DFT results

## tetragonal KAlF₂Cl₂ in P4/mmm
DFT (PBEsol) results
E_form: -2.6 eV atom⁻¹

## rhombohedral Sc₂NO in R-3m
RPA@r2SCAN results
E_form: -2.7 eV atom⁻¹

## monoclinic BaMgPtO₃ in C2/m
DFT (r2SCAN) results
E_form: -1.9 eV atom⁻¹

## tetragonal Ti₂Pt₂AlSb in I-42d
DFT (PBEsol) results
E_form: -0.9 eV atom⁻¹

## Mg3S2Se in R3m
DFT (LDA) results
E_form: -1.4 eV atom⁻¹

## cubic HfPtNiIn in F-43m
hybrid DFT (HSE06) results
E_form: -0.7 eV atom⁻¹

## tetragonal NiAu₄Ag in P4/mmm
BEEF-vdW results
E_form: 0.0 eV atom⁻¹

## Hf2Si3Ge5 in R3m
SCAN+rVV10 results
remark: doubtful: it includes the strain energy of another functional's geometry
E_form: 0.3 eV atom⁻¹

## CaCo2O6 in P-31m
DFT (r2SCAN) results
E_form: -1.4 eV atom⁻¹

## tetragonal Zr₄Ta₄AgAu₃ in I4mm
DFT (PBEsol) results
E_form: -0.3 eV atom⁻¹

## rhombohedral Na₂ScInI₆ in R3
DFT (LDA) results
E_form: -1.4 eV atom⁻¹

## Ba2CuO2Cl in R-3m
DFT (r2SCAN) results
remark: doubtful: it includes the strain energy of another functional's geometry
E_form: -2.4 eV atom⁻¹

## orthorhombic Mg₂Pb₄S₅Se in Pmm2
hybrid DFT (HSE06) results
E_form: -0.8 eV atom⁻¹

## monoclinic BeZnCdS₂Se in P2₁
DFT (LDA) results
E_form: -0.8 eV atom⁻¹

## CuIn3Sb2Te2 in P-4m2
rev-vdW-DF2 results
E_form: -0.1 eV atom⁻¹

## rhombohedral ZrTiCSe in R3m
hybrid DFT (HSE06) results
remark: doubtful: it includes the strain energy of another functional's geometry
E_form: -1.3 eV atom⁻¹

## triclinic BeZnSn₂Sb₃P in P1
DFT (r2SCAN) results
E_form: -0.1 eV atom⁻¹

## monoclinic SrCaSn₂TeS₃ in Pm
PET-OMat-S (machine-learned potential) results
E_form: -1.1 eV atom⁻¹

## CoCu2SiSe4 in I-42m
hybrid DFT (HSE06) results
remark: not the ground state
E_form: -0.5 eV atom⁻¹

## Cu4Ge2SeSTe4 in Cm
PBEsol+D3(BJ) results
remark: doubtful: it includes the strain energy of another functional's geometry
E_form: -0.1 eV atom⁻¹

## orthorhombic InGa₃Sb₄ in Pmm2
DFT (LDA) results
E_form: -0.1 eV atom⁻¹

## hexagonal PdWP₂ in P6₃/mmc
PET-OMat-S (machine-learned potential) results
E_form: -0.4 eV atom⁻¹

## monoclinic TiZrS₃Se in Cm
RPA@r2SCAN results
E_form: -1.6 eV atom⁻¹

## monoclinic Rb₂Zn₂OS₂ in C2/m
GAM results
E_form: -1.0 eV atom⁻¹

## orthorhombic Cu₂PbS₂Se in Imm2
DFT (r2SCAN) results
E_form: -0.3 eV atom⁻¹

## monoclinic CsRbKAt₃ in C2/m
optB88-vdW results
E_form: -1.6 eV atom⁻¹

## monoclinic Sc₄SbTe₄ in C2/m
OFR2 results
remark: doubtful: it includes the strain energy of another functional's geometry
E_form: -1.3 eV atom⁻¹

## Ta4Al in I4/m
DFT (r2SCAN) results
E_form: -0.1 eV atom⁻¹
experimental value: Ta4Al (phase not stated): formation enthalpy = -43.5 kJ/mol (298 K, Knudsen effusion mass spectrometry)

## tetragonal Sr₄GeTe₅ in I4/mmm
SCAN+rVV10 results
remark: doubtful: it includes the strain energy of another functional's geometry
E_form: -1.5 eV atom⁻¹

## AgNi7 in P4/mmm
DFT (r2SCAN) results
E_form: 0.1 eV atom⁻¹

## monoclinic AsTaO₄ in Cm
r2SCAN+D3(BJ)-ATM results
E_form: -2.2 eV atom⁻¹

## AgHgPO4 in Pc
DFT (LDA) results
remark: doubtful: it includes the strain energy of another functional's geometry
E_form: -1.5 eV atom⁻¹